Compound; Space group; Functional; Remark; Result
C2/c Ta₂O₅(100) grown on Cmce BaSiN₂(010); -; r2SCAN+rVV10; -; "work of separation 0.638 J/m²; shortest distance across 2.97 Å; interface dipole 2.26 eV"
P6₃/mmc C(0001) grown on I4/mmm Ba₄Sb₂O(001); -; r2SCAN+rVV10; this method failed a lab check: work of separation; work of separation 0.382 J/m²
Si₀.₆₈₇₅Ge₀.₃₁₂₅/Ge heterojunction, coherently strained to (001)-oriented Si; -; HSE06 + SOC; -; "electron barrier from the first layer into the second 0.291 eV; hole barrier from the first layer into the second -0.731 eV; calculated first layer's gap 0.896 eV; calculated second layer's gap 0.455 eV"
Im3̄m Ta(110) grown on I4̄2d CuGaSe₂(101); -; r2SCAN+rVV10; this method failed a lab check: work of separation; work of separation 2.52 J/m²
orthorhombic Ir₂HfSi; Cmcm, no. 63; r2SCAN meta-GGA; -; "shear modulus 100 GPa; Young's modulus 265 GPa"
Pm3̄m BaZrO₃(110)/R3̄ MgTiO₃(101̄4) junction; -; r2SCAN+rVV10 with HSE06 band edges; -; "valence offset (film less substrate) 0.882 eV; conduction offset (film less substrate) 0.295 eV"
R-3c Zr3O(0001) on Fm-3m Cu(111), fit 2; -; r2SCAN+rVV10; -; "work of separation 3.91 J/m²; shortest distance across 2.59 Å; contact potential -0.600 eV"
BaSn₀.₂₅Ti₀.₇₅O₃/BaSnO₃ heterojunction, coherently strained to (001)-oriented SrHfO₃; -; a dielectric-dependent hybrid + SOC; -; "hole barrier from the first layer into the second 0.539 eV; calculated first layer's gap 3.40 eV; calculated second layer's gap 3.26 eV"